hybrid DFT (HSE06) gives Cd5HgS3TeSe2 (Cm, monoclinic) a lattice constant a of 15.92 Å, a lattice constant b of 4.316 Å, a lattice constant c of 10.26 Å, a density of 5.596 g/cm³, a mean distance to the nearest neighbour of 2.599 Å and a β of the conventional cell of 105.5 °.
HISS gives C12H8AuN5O3 (C2, monoclinic) an electron effective mass of 2.98 electron masses.
hybrid DFT (HSE06) predicts that Fe2PdAl2B2 (Cmmm, orthorhombic) (-0.8% biaxial strain in the (001) plane) has a density of states within about 0.2 eV of the Fermi level of 0.217 states/eV per atom, a spin polarisation near the Fermi level of -13.68 % and a largest spin moment on one atom of 2.008 μB.
r2SCAN+D3(BJ) predicts that NOBr (nitrosyl bromide) (Pnma, orthorhombic) has a formation energy of 0.0 eV per atom.
DFT-PBEsol predicts that L12 Pt3Ga has a density of states within about 0.2 eV of the Fermi level of 0.648 states/eV per atom and a mean Fermi velocity of 3.559 10⁵ m/s.
MGGAC gives Ag2Si3 (P-3m1, trigonal) (on the lattice of Pt2Si3) a density of states within about 0.2 eV of the Fermi level of 0.378 states/eV per atom.
DFT (r2SCAN) predicts that B2 MgLa (Pm-3m, cubic) has a formation energy of -0.1 eV per atom. Experiment gives it a formation enthalpy of -24.3 kJ/mol (298 K).
DFT (r2SCAN) gives Ti3N2 (R-3c, rhombohedral) a formation energy of -1.6 eV per atom.
MS1 predicts that La2Rh4Si4ON (P4/mmm, tetragonal) has a density of states within about 0.4 eV of the Fermi level of 0.346 states/eV per atom.
DFT-PBEsol gives Hf5Fe4Au (P4/mmm, tetragonal) (on the lattice of Ti5Fe4Au) a mean distance to the nearest neighbour of 2.559 Å and a mean distance from the Hf site to its first shell of neighbours of 2.535 Å.
optPBE-vdW predicts that TiBi2ScO6 (R3, rhombohedral) has a density of states within about 0.2 eV of the Fermi level of 0.264 states/eV per atom.
evGW0@PBEsol gives BaAl2Hf2O8 (P-3, trigonal) (on the lattice of BaAl2Ti2O8) a theoretical band gap of 6.4 eV.